Σ9(221)[11̄0] STGB in CsCl-type NiAl with Mn substituted for Ni, solute coverage 1.35 atoms/nm² | LDA + Landauer transport (remark: the same calculation in r2SCAN missed its lab check on pure metals' clean boundaries; a lower structure may exist; what a magnetic solute adds depends strongly on the functional; may not be converged) | added area-specific resistance vs. the undoped boundary 0.020 fΩ m² | AR 1.06 fΩ m² | ⟨R⟩, average electron reflection probability 53.0 % | ballistic Landauer conductance per unit area 0.5015 ×10¹⁵ S/m²